Simulation summary

Ti2VWN2 (space group P4mm), on the lattice of Ti2TaWN2 by PBEsol+DMFT → largest lasting moment of a d shell in the paramagnet 0.921 μB, largest instantaneous moment of a d shell 2.011 μB, mass enhancement of the quasiparticles 1.844
LiNi (space group R3̄m, #166) by PBEsol+DMFT → largest lasting moment of a d shell in the paramagnet 0.241 μB, largest instantaneous moment of a d shell 0.967 μB, mass enhancement of the quasiparticles 2.115
ordered Ta₀.₅Nb₀.₅CoGe (space group P4̄m2, #115) by PBEsol+DMFT → largest lasting moment of a d shell in the paramagnet 0.053 μB, largest instantaneous moment of a d shell 1.714 μB
PdNi₂InSb (space group P3m1, #156) by PBEsol+DMFT → largest lasting moment of a d shell in the paramagnet 0.086 μB, largest instantaneous moment of a d shell 0.979 μB, mass enhancement of the quasiparticles 1.266
ZnRh₂Ga (space group Fm3̄m, #225) by PBEsol+DMFT → largest lasting moment of a d shell in the paramagnet 0.044 μB, largest instantaneous moment of a d shell 1.128 μB, mass enhancement of the quasiparticles 1.118
PtNi2Al (space group I-4m2) by PBEsol+DMFT → largest lasting moment of a d shell in the paramagnet 0.287 μB, largest instantaneous moment of a d shell 1.019 μB, mass enhancement of the quasiparticles 1.752
MnAu₃S₄ (space group I4̄2m, #121) by PBEsol+DMFT → largest lasting moment of a d shell in the paramagnet 2.406 μB, largest instantaneous moment of a d shell 2.944 μB
PdCl₄ (palladium tetrachloride) (space group I4₁md, #109) by PBEsol+DMFT → largest lasting moment of a d shell in the paramagnet 0.000 μB, largest instantaneous moment of a d shell 1.063 μB